Calculated properties

CaRhZn2 (R3m) was studied in DFT (PBEsol), where its bulk modulus K equals 63 GPa. Within DFT (PBEsol), Nb3TiC2Ge2 (P3m1) is found to have a bulk modulus K of 195 GPa. Ag2Al2SSe3 (C2) was studied in DFT (PBEsol), where its bulk modulus K equals 48 GPa. Zn3Sc2Os (P4/mmm) was studied in SevenNet-0 (machine-learned potential), where its bulk modulus K equals 99 GPa. MgLaIrGe2 (I-4m2) was studied in PET-MAD-S 1.6 (machine-learned potential), where its bulk modulus K equals 93 GPa. Within DFT (PBEsol), W4VRu (P4/mmm) is found to have a bulk modulus K of 296 GPa. Within HSEsol, MgCdZnTe3 (R3m) is found to have a bulk modulus K of 44 GPa. Within DFT (PBEsol), ZrPt2Ag (P4/mmm) is found to have a bulk modulus K of 195 GPa. Within DFT (PBEsol), La2RuCu3 (R-3m) is found to have a bulk modulus K of 108 GPa. Within optB88-vdW, BaCaAg2As2 (P-3m1) is found to have a bulk modulus K of 51 GPa. Within PET-OMat-S (machine-learned potential), V4ZnAlN2 (P-6m2) is found to have a bulk modulus K of 154 GPa. Cd4Zn2Se3STe2 (C2) was studied in MACE-MPA-0 (machine-learned potential), where its bulk modulus K equals 43 GPa. Within PET-MAD-S 1.6 (machine-learned potential), InBPAs (Pmm2) is found to have a bulk modulus K of 90 GPa. Within DFT (PBEsol), IrRhPt10 (C2/m) is found to have a bulk modulus K of 296 GPa. LiAgZnSiSe4 (I-4) was studied in DFT (PBEsol), where its bulk modulus K equals 50 GPa. Within DFT (PBEsol), TiNbRu3Ag (Amm2) is found to have a bulk modulus K of 234 GPa. Within DFT (PBEsol), CdAlInO4 (Imma) is found to have a bulk modulus K of 156 GPa. Within DFT (PBEsol), Ti3GaB (Pm-3m) is found to have a bulk modulus K of 138 GPa. LaRhAl5 (P4/mmm) was studied in PET-OMAD-S (machine-learned potential), where its bulk modulus K equals 89 GPa. Within DFT (PBEsol), Bi3SbNb4O16 (P1) (remark: doubtful: the cell isn't fully relaxed) is found to have a bulk modulus K of 85 GPa. Within DFT (PBEsol), Mg3Hg2ZnSe6 (P3m1) is found to have a bulk modulus K of 51 GPa. Within DFT (PBEsol), Ti2RhAl8 (P4/mmm) is found to have a bulk modulus K of 116 GPa. Within DFT (PBEsol), Ni3Ga2Zn (P-3m1) is found to have a bulk modulus K of 175 GPa. Within PET-OMAD-S (machine-learned potential), CuIn2AsTe2 (I-4m2) is found to have a bulk modulus K of 50 GPa. Within DFT (PBEsol), Li5VO5 (C2/m) is found to have a bulk modulus K of 107 GPa. Within MACE-MPA-0 (machine-learned potential), Ta2NbNi (P4/mmm) is found to have a bulk modulus K of 199 GPa. Within EAM (force field), Co4PdPt3 (I4/mmm) is found to have a bulk modulus K of 230 GPa. Within MACE-MPA-0 (machine-learned potential), RuAgZn2 (P4/mmm) is found to have a bulk modulus K of 139 GPa. RbKZn2Bi2 (P-3m1) was studied in PET-OMat-S (machine-learned potential), where its bulk modulus K equals 19 GPa. Within PET-OMat-S (machine-learned potential), Mg6AuZn (I4/mmm) is found to have a bulk modulus K of 43 GPa. Within DFT (PBEsol), CdZn2Se2Te (P3m1) is found to have a bulk modulus K of 53 GPa. Within DFT (PBEsol), ordered W0.5Mo0.5Rh (P4/mmm) is found to have a bulk modulus K of 310 GPa.